Relaxed structures from a DFT study of WCl adsorbed on Si-terminated tetragonal WSi2(112) precovered with 4.8 I per nm²

They can include metastable forms and reference structures, such as a clean host or a free molecule. Learned potentials proposed many of the starting structures, and made any amorphous part.

A slab (ClI6Si60W25), relaxed in rev-vdW-DF2 with the first 48 atoms held:
92
Lattice="12.8777 0 0 -3.2607 9.6582 0 0 0 25" pbc="T T F"
Si 3.079 3.092 6
Si 9.518 3.092 6
Si -0.154 6.311 6
Si 6.285 6.311 6
Si 3.051 9.531 6
Si 9.49 9.531 6
Si 5.51 2.3 6.67
Si 11.949 2.3 6.67
Si 2.276 5.519 6.67
Si 8.715 5.519 6.67
Si -0.957 8.739 6.67
Si 5.482 8.739 6.67
W 1.479 1.485 7.322
W 7.918 1.485 7.322
W 4.685 4.705 7.322
W 11.124 4.705 7.322
W 1.451 7.924 7.322
W 7.89 7.924 7.322
Si 3.887 0.671 7.973
Si 10.326 0.671 7.973
Si 0.654 3.89 7.973
Si 7.093 3.89 7.973
Si 3.86 7.109 7.973
Si 10.299 7.109 7.973
Si 3.085 3.098 8.643
Si 9.524 3.098 8.643
Si -0.148 6.317 8.643
Si 6.29 6.317 8.643
Si 3.057 9.537 8.643
Si 9.496 9.537 8.643
W 5.493 2.283 9.294
W 11.932 2.283 9.294
W 2.26 5.503 9.294
W 8.699 5.503 9.294
W -0.973 8.722 9.294
W 5.465 8.722 9.294
Si 1.462 1.468 9.946
Si 7.901 1.468 9.946
Si 4.668 4.688 9.946
Si 11.107 4.688 9.946
Si 1.435 7.907 9.946
Si 7.874 7.907 9.946
Si 3.893 0.676 10.616
Si 10.332 0.676 10.616
Si 0.66 3.896 10.616
Si 7.099 3.896 10.616
Si 3.866 7.115 10.616
Si 10.304 7.115 10.616
W 9.485 9.528 11.246
W 3.069 3.078 11.293
W 9.526 3.102 11.268
W -0.142 6.334 11.305
W 6.277 6.311 11.261
W 3.059 9.532 11.254
Si 5.504 2.293 11.882
Si 11.941 2.288 11.878
Si 2.251 5.523 11.913
Si 8.705 5.526 11.886
Si -0.957 8.734 11.926
Si 5.481 8.733 11.875
Si 1.455 1.459 12.594
Si 11.074 4.669 12.697
Si 1.454 7.937 12.709
Si 7.877 1.446 12.817
Si 4.677 4.68 12.754
Si 7.87 7.907 12.762
W 10.329 0.688 13.149
W 7.106 3.919 13.14
W 3.891 7.131 13.147
W 10.323 7.142 13.15
W 3.924 0.702 13.165
W 0.672 3.909 13.175
Si 9.452 3.062 13.871
Si 6.267 6.273 13.875
Si 3.01 9.463 13.88
Si 3.054 3.002 13.979
Si -0.344 6.119 13.983
Si 9.433 9.527 13.953
Si 11.943 2.3 14.427
Si 5.689 2.275 14.491
Si 2.645 5.361 14.503
Si 8.751 5.628 14.512
Si 5.596 8.727 14.494
Si -1.031 8.901 14.531
W 1.399 1.538 15.171
I 0.09 7.543 16.468
I 5.963 2.187 16.959
I -0.713 2.442 16.997
I 2.866 5.149 17.004
I 8.77 5.538 17.01
I 5.674 8.702 16.983
Cl 2.472 1.147 17.19

A slab (ClI6Si60W25), relaxed in rev-vdW-DF2 with the first 48 atoms held:
92
Lattice="12.8777 0 0 -3.2607 9.6582 0 0 0 25" pbc="T T F"
Si 3.079 3.092 6
Si 9.518 3.092 6
Si -0.154 6.311 6
Si 6.285 6.311 6
Si 3.051 9.531 6
Si 9.49 9.531 6
Si 5.51 2.3 6.67
Si 11.949 2.3 6.67
Si 2.276 5.519 6.67
Si 8.715 5.519 6.67
Si -0.957 8.739 6.67
Si 5.482 8.739 6.67
W 1.479 1.485 7.322
W 7.918 1.485 7.322
W 4.685 4.705 7.322
W 11.124 4.705 7.322
W 1.451 7.924 7.322
W 7.89 7.924 7.322
Si 3.887 0.671 7.973
Si 10.326 0.671 7.973
Si 0.654 3.89 7.973
Si 7.093 3.89 7.973
Si 3.86 7.109 7.973
Si 10.299 7.109 7.973
Si 3.085 3.098 8.643
Si 9.524 3.098 8.643
Si -0.148 6.317 8.643
Si 6.29 6.317 8.643
Si 3.057 9.537 8.643
Si 9.496 9.537 8.643
W 5.493 2.283 9.294
W 11.932 2.283 9.294
W 2.26 5.503 9.294
W 8.699 5.503 9.294
W -0.973 8.722 9.294
W 5.465 8.722 9.294
Si 1.462 1.468 9.946
Si 7.901 1.468 9.946
Si 4.668 4.688 9.946
Si 11.107 4.688 9.946
Si 1.435 7.907 9.946
Si 7.874 7.907 9.946
Si 3.893 0.676 10.616
Si 10.332 0.676 10.616
Si 0.66 3.896 10.616
Si 7.099 3.896 10.616
Si 3.866 7.115 10.616
Si 10.304 7.115 10.616
W 3.054 9.522 11.244
W 3.091 3.101 11.261
W 9.511 3.091 11.311
W -0.179 6.316 11.278
W 6.294 6.321 11.27
W 9.501 9.509 11.252
Si 5.512 2.291 11.871
Si 11.941 2.289 11.891
Si 2.276 5.516 11.872
Si 8.678 5.548 11.878
Si -0.966 8.734 11.879
Si 5.491 8.728 11.887
Si 7.898 1.455 12.599
Si 11.154 4.685 12.729
Si 1.453 7.896 12.731
Si 1.471 1.448 12.799
Si 4.654 4.661 12.791
Si 7.864 7.888 12.8
W 3.92 0.695 13.13
W 0.683 3.916 13.142
W 3.877 7.114 13.144
W 10.378 0.67 13.183
W 7.096 3.897 13.172
W 10.335 7.165 13.275
Si 9.487 9.516 13.834
Si 3.043 3.031 13.876
Si -0.116 6.245 13.889
Si 6.229 6.233 13.888
Si 3.021 9.47 13.915
Si 9.529 2.911 14.033
Si 9.022 5.184 14.296
Si 5.579 2.23 14.444
Si -0.601 2.193 14.511
Si 2.44 5.471 14.489
Si -0.529 8.612 14.489
Si 5.418 8.788 14.459
W 7.881 1.423 15.138
I 9.554 6.835 16.141
Cl 5.668 1.99 16.609
I -0.218 1.864 16.963
I 2.549 5.347 16.981
I -0.249 8.704 16.977
I 5.244 8.918 17.049
I 8.969 3.08 17.117

A slab (ClI6Si60W25), relaxed in rev-vdW-DF2 with the first 48 atoms held:
92
Lattice="12.8777 0 0 -3.2607 9.6582 0 0 0 25" pbc="T T F"
Si 3.079 3.092 6
Si 9.518 3.092 6
Si -0.154 6.311 6
Si 6.285 6.311 6
Si 3.051 9.531 6
Si 9.49 9.531 6
Si 5.51 2.3 6.67
Si 11.949 2.3 6.67
Si 2.276 5.519 6.67
Si 8.715 5.519 6.67
Si -0.957 8.739 6.67
Si 5.482 8.739 6.67
W 1.479 1.485 7.322
W 7.918 1.485 7.322
W 4.685 4.705 7.322
W 11.124 4.705 7.322
W 1.451 7.924 7.322
W 7.89 7.924 7.322
Si 3.887 0.671 7.973
Si 10.326 0.671 7.973
Si 0.654 3.89 7.973
Si 7.093 3.89 7.973
Si 3.86 7.109 7.973
Si 10.299 7.109 7.973
Si 3.085 3.098 8.643
Si 9.524 3.098 8.643
Si -0.148 6.317 8.643
Si 6.29 6.317 8.643
Si 3.057 9.537 8.643
Si 9.496 9.537 8.643
W 5.493 2.283 9.294
W 11.932 2.283 9.294
W 2.26 5.503 9.294
W 8.699 5.503 9.294
W -0.973 8.722 9.294
W 5.465 8.722 9.294
Si 1.462 1.468 9.946
Si 7.901 1.468 9.946
Si 4.668 4.688 9.946
Si 11.107 4.688 9.946
Si 1.435 7.907 9.946
Si 7.874 7.907 9.946
Si 3.893 0.676 10.616
Si 10.332 0.676 10.616
Si 0.66 3.896 10.616
Si 7.099 3.896 10.616
Si 3.866 7.115 10.616
Si 10.304 7.115 10.616
W 9.489 9.523 11.246
W 3.067 3.083 11.304
W 9.542 3.108 11.297
W -0.151 6.322 11.263
W 6.277 6.309 11.252
W 3.053 9.537 11.258
Si 5.502 2.288 11.9
Si 11.943 2.297 11.925
Si 2.266 5.52 11.886
Si 8.711 5.51 11.89
Si -0.964 8.733 11.876
Si 5.489 8.735 11.882
Si 1.451 1.465 12.598
Si 7.868 1.438 12.73
Si 4.674 4.696 12.747
Si 11.128 4.69 12.722
Si 1.421 7.899 12.805
Si 7.858 7.912 12.754
W 3.881 7.137 13.137
W 3.904 0.688 13.172
W 10.356 0.697 13.152
W 0.694 3.918 13.167
W 7.115 3.923 13.15
W 10.315 7.121 13.15
Si -0.211 6.236 13.867
Si 6.206 6.32 13.867
Si 3 9.515 13.887
Si 9.335 2.925 13.964
Si 3.026 3.056 13.999
Si 9.48 9.476 13.956
Si -0.955 8.739 14.423
Si 12.109 2.229 14.542
Si 5.455 2.536 14.521
Si 2.348 5.613 14.488
Si 8.546 5.826 14.483
Si 5.442 8.919 14.512
W 1.537 1.406 15.168
I 10.755 3.32 16.497
I 5.451 2.497 17.017
I 2.302 5.916 16.958
I 8.27 6.084 16.968
I -0.856 8.944 16.996
I 5.306 9.024 17.001
Cl 1.189 2.499 17.181

A slab (ClI6Si60W25), relaxed in rev-vdW-DF2 with the first 48 atoms held:
92
Lattice="12.8777 0 0 -3.2607 9.6582 0 0 0 25" pbc="T T F"
Si 3.079 3.092 6
Si 9.518 3.092 6
Si -0.154 6.311 6
Si 6.285 6.311 6
Si 3.051 9.531 6
Si 9.49 9.531 6
Si 5.51 2.3 6.67
Si 11.949 2.3 6.67
Si 2.276 5.519 6.67
Si 8.715 5.519 6.67
Si -0.957 8.739 6.67
Si 5.482 8.739 6.67
W 1.479 1.485 7.322
W 7.918 1.485 7.322
W 4.685 4.705 7.322
W 11.124 4.705 7.322
W 1.451 7.924 7.322
W 7.89 7.924 7.322
Si 3.887 0.671 7.973
Si 10.326 0.671 7.973
Si 0.654 3.89 7.973
Si 7.093 3.89 7.973
Si 3.86 7.109 7.973
Si 10.299 7.109 7.973
Si 3.085 3.098 8.643
Si 9.524 3.098 8.643
Si -0.148 6.317 8.643
Si 6.29 6.317 8.643
Si 3.057 9.537 8.643
Si 9.496 9.537 8.643
W 5.493 2.283 9.294
W 11.932 2.283 9.294
W 2.26 5.503 9.294
W 8.699 5.503 9.294
W -0.973 8.722 9.294
W 5.465 8.722 9.294
Si 1.462 1.468 9.946
Si 7.901 1.468 9.946
Si 4.668 4.688 9.946
Si 11.107 4.688 9.946
Si 1.435 7.907 9.946
Si 7.874 7.907 9.946
Si 3.893 0.676 10.616
Si 10.332 0.676 10.616
Si 0.66 3.896 10.616
Si 7.099 3.896 10.616
Si 3.866 7.115 10.616
Si 10.304 7.115 10.616
W 9.49 9.529 11.243
W 3.07 3.085 11.295
W 9.532 3.102 11.264
W -0.151 6.32 11.264
W 6.283 6.312 11.254
W 3.051 9.535 11.254
Si 5.5 2.294 11.887
Si 11.946 2.296 11.883
Si 2.266 5.518 11.889
Si 8.71 5.526 11.873
Si -0.957 8.737 11.888
Si 5.486 8.738 11.873
Si 1.466 1.466 12.595
Si 7.873 1.447 12.821
Si 4.673 4.696 12.771
Si 11.103 4.668 12.801
Si 1.422 7.899 12.812
Si 7.871 7.903 12.774
W 10.334 0.693 13.148
W 7.11 3.92 13.132
W 3.886 7.138 13.133
W 10.319 7.119 13.148
W 3.918 0.703 13.187
W 0.689 3.91 13.181
Si 9.463 3.041 13.868
Si -0.196 6.256 13.876
Si 6.264 6.271 13.866
Si 3.025 9.483 13.886
Si 9.448 9.483 13.915
Si 3.06 3.074 14.028
Si 12.013 2.243 14.461
Si 5.645 2.327 14.49
Si 8.821 5.508 14.481
Si 2.346 5.623 14.49
Si 5.615 8.705 14.49
Si -1.001 8.804 14.467
W 1.448 1.457 15.12
Cl 2.781 2.785 16.646
I 6.24 2.059 16.906
I 2.031 6.247 16.901
I 12.12 2.19 17.027
I 8.908 5.494 16.973
I 5.773 8.577 16.974
I -1.173 8.941 17.039

A slab (I6Si60W24), relaxed in rev-vdW-DF2 with the first 48 atoms held:
90
Lattice="12.8777 0 0 -3.2607 9.6582 0 0 0 25" pbc="T T F"
Si 3.079 3.092 6
Si 9.518 3.092 6
Si -0.154 6.311 6
Si 6.285 6.311 6
Si 3.051 9.531 6
Si 9.49 9.531 6
Si 5.51 2.3 6.67
Si 11.949 2.3 6.67
Si 2.276 5.519 6.67
Si 8.715 5.519 6.67
Si -0.957 8.739 6.67
Si 5.482 8.739 6.67
W 1.479 1.485 7.322
W 7.918 1.485 7.322
W 4.685 4.705 7.322
W 11.124 4.705 7.322
W 1.451 7.924 7.322
W 7.89 7.924 7.322
Si 3.887 0.671 7.973
Si 10.326 0.671 7.973
Si 0.654 3.89 7.973
Si 7.093 3.89 7.973
Si 3.86 7.109 7.973
Si 10.299 7.109 7.973
Si 3.085 3.098 8.643
Si 9.524 3.098 8.643
Si -0.148 6.317 8.643
Si 6.29 6.317 8.643
Si 3.057 9.537 8.643
Si 9.496 9.537 8.643
W 5.493 2.283 9.294
W 11.932 2.283 9.294
W 2.26 5.503 9.294
W 8.699 5.503 9.294
W -0.973 8.722 9.294
W 5.465 8.722 9.294
Si 1.462 1.468 9.946
Si 7.901 1.468 9.946
Si 4.668 4.688 9.946
Si 11.107 4.688 9.946
Si 1.435 7.907 9.946
Si 7.874 7.907 9.946
Si 3.893 0.676 10.616
Si 10.332 0.676 10.616
Si 0.66 3.896 10.616
Si 7.099 3.896 10.616
Si 3.866 7.115 10.616
Si 10.304 7.115 10.616
W 3.083 3.097 11.256
W 9.521 3.097 11.257
W -0.15 6.316 11.257
W 6.288 6.317 11.257
W 3.055 9.536 11.257
W 9.494 9.536 11.257
Si 5.509 2.302 11.88
Si 11.947 2.302 11.879
Si 2.276 5.521 11.88
Si 8.715 5.521 11.879
Si -0.957 8.74 11.879
Si 5.481 8.741 11.88
Si 1.454 1.463 12.793
Si 7.893 1.463 12.795
Si 4.66 4.683 12.795
Si 11.099 4.682 12.794
Si 1.426 7.902 12.794
Si 7.867 7.902 12.792
W 3.908 0.694 13.145
W 10.347 0.693 13.145
W 0.675 3.912 13.145
W 7.113 3.913 13.145
W 3.88 7.132 13.145
W 10.32 7.132 13.145
Si 3.045 3.059 13.875
Si 9.484 3.059 13.875
Si -0.188 6.279 13.875
Si 6.251 6.279 13.875
Si 3.018 9.498 13.876
Si 9.456 9.498 13.875
Si 5.558 2.348 14.492
Si 11.997 2.349 14.491
Si 2.321 5.571 14.491
Si 8.765 5.566 14.492
Si -0.909 8.787 14.491
Si 5.532 8.784 14.492
I 5.562 2.353 16.979
I 12 2.352 16.978
I 2.33 5.57 16.978
I 8.766 5.572 16.979
I -0.904 8.794 16.978
I 5.533 8.789 16.979
